Calculated properties

1. GaN(0001), with three F for every four top Ga atoms, after replacing 2.9 N per nm² by 3 F each, reaction N(surface) + 3/2 F2(g) → 3 F(surface) + 1/2 N2(g), 1.05 nm² cell: r²SCAN+rVV10 (remark: not checked against measurements; a rebuilt layer, which a real surface needn't reach; the polar slab has an unscreened field) avg. reaction energy, zero to current coverage -10.51 eV
2. β-Si3N4(0001) (NH2: 6.0 nm⁻², NH: 6.0 nm⁻²), band of the rock of NH2 bonded to Si (one mode per cell) at the reacting site before the step N-H* + N-HfCl3* → (N)2HfCl2* + HCl (earlier: HfCl4 binds at N-H and loses Cl as HCl), in-plane cell area of 1.5 nm²: r²SCAN+rVV10 (remark: not checked against measurements; less sure, as it couples to atoms that were held) infrared band strength per cell for out-of-plane polarisation 0.9 km/mol
3. amorphous In-Zn-O with In:Zn = 1:5, O atom (of a hydroxyl; neighbours Zn at 2.00 Å (which has 5 O), Zn at 2.00 Å (4 O), Zn at 2.02 Å (4 O); H at 1.022 Å; 1.02 Å from the defect) at interstitial H (charge +1; as a hydroxyl; nearest metals Zn at 2.4 Å, Zn at 2.4 Å, Zn at 2.4 Å, Zn at 2.5 Å and Zn at 2.5 Å): r²SCAN with half a core hole (remark: such values missed their lab check; a learned potential made the glass) O K-edge XANES onset shift (same atom, with defect minus without) 2.10 eV, O K-edge NEXAFS centroid shift referenced to the same atom without the defect 1.79 eV
4. Hf0.5Zr0.5O2 with the monoclinic P21/c structure, Na acceptors on 6.25% of the cation sublattice, O-site vacancies (4.69%) providing charge compensation, fully relaxed, single Hf15Zr15Na2O61 SQS: HSE06 (remark: not checked against measurements) average ion-clamped dielectric constant ε∞ 4.21
5. Co(CO)3(NO) adsorbed on the Si-terminated (111) face of CoSi2 after preadsorption of 2.7 N(CH3)2 species per nm², in-plane cell area 1.12 nm²: r²SCAN+rVV10//rev-vdW-DF2 (remark: the same calculation in rev-vdW-DF2 missed its lab check on clean surfaces) E_ads (negative if bound) -0.68 eV, adsorption energy difference from the bare surface (positive if weaker) -0.22 eV
6. gaseous Pt(CH3O)2(CH3)Cp: ωB97X-D3(BJ) permanent dipole moment 4.81 D
7. the gas-phase dissociative ionization e⁻ + SeCl(NiPr2) → Se(NiPr2) + Cl⁺ + 2 e⁻: B2GP-PLYP-D3(BJ)//ωB97X-D3(BJ) (remark: not checked against measurements) thermochemical threshold at 0 K 15.32 eV
8. the reaction CH3CH2I* → CH2CH2I* + H* on Ir(111) precovered with 2.9 CH2CHCH2 per nm², 1.03 nm² cell: optB88-vdW//rev-vdW-DF2 (remark: not checked against measurements; the layer rearranges into a higher form than its reference, and a lower one may exist) energy change of the surface reaction, each species adsorbed on its own 0.22 eV
9. α-Ga2O3 (R-3c) containing 2.6×10²¹ cm⁻³ substitutional Hf on Ga sites (6.25% site fraction), periodic neutral impurities, r2SCAN lattice of the undoped host, spin-orbit coupling neglected: r2SCAN (remark: not checked against measurements) EF − EC (rigid-band approximation, undoped host at the same electron concentration) 1.804 eV, D(EF) for rigid bands of the pure host at matched electron density 3e+21 per eV per cm³
10. the aqueous cleavage of the Si-O bond of SiF3-OSiH3 (a cluster model of SiO2) by OH⁻, 6 further explicit waters, etchant at 1 mol/L, an alternative to the lowest path found, associative path: ωB97M-V/C-PCM//B3LYP-D4 (remark: this method missed its lab check; rough, as a constrained structure stands in for a saddle) Gibbs free energy barrier at 25 °C (largest rise from the reactants or any preceding minimum) 55.2 kJ/mol
11. the aqueous equilibrium [TaF(OH)5]⁻ + HF ⇌ [TaOF2(OH)2(H2O)]⁻ + H2O: PBE0-D3(BJ)/SMD//B3LYP-D4 with 12 explicit outer waters (remark: not checked against measurements, and ωB97M-V/SMD's mean absolute error on binding constants is 2.5 log units) log10 equilibrium constant (25 °C) 9.1
12. the gas-phase ion-pair formation e⁻ + SiF(NMe2) → SiF⁻ + NMe2⁺ (rearranged) + e⁻: B2GP-PLYP-D3(BJ)//ωB97X-D3(BJ) (remark: not checked against measurements) thermochemical threshold at 0 K 9.14 eV
13. amorphous SiO2 with 4.1 OH per nm², band of the Si-O stretch of OH bonded to Si (the 3rd highest in wavenumber of 3 such; one mode per cell) at the reacting site after the step (O)2Hf(NEtMe)2* + H2O → (O)2Hf(NEtMe)(OH)* + HNEtMe (earlier: Hf(NEtMe)4 binds at O-H and loses NEtMe as HNEtMe, then the grafted group loses NEtMe as HNEtMe to another O-H), 1.5 nm² cell: PBEsol (remark: not checked against measurements; one small patch, and a learned potential made the glass; the product may have lower forms) infrared band strength per cell for out-of-plane polarisation 10 km/mol
14. surface dissociation step CH2NH* + * → CH2N* + H* on Al/Ru-terminated RuAl(110): RPBE//rev-vdW-DF2 activation energy (Ea) relative to the adsorbed reactant state 0.68 eV, apparent activation energy relative to the gas-phase reactant -0.36 eV
15. Sn-doped Σ3 (111)[1-10] coherent twin grain boundary of fcc Rh, substituted for Rh, areal solute concentration 1.33 atoms/nm²: r2SCAN (remark: the solute's site lies off the boundary plane) shortest Sn–Rh interatomic distance 2.72 Å, net atomic charge of the Sn solute from Bader analysis 0.92 e, Δδn (normal expansion, relative to clean GB) 0.04 Å
16. gaseous BMe(OtBu), name: (tert-butoxo)(methyl)boron: binary-encounter-Bethe (BEB) theory on G0W0 levels//ωB97X-D3(BJ) (remark: not checked against measurements) electron kinetic energy at the ionisation cross-section peak (E_peak) 74 eV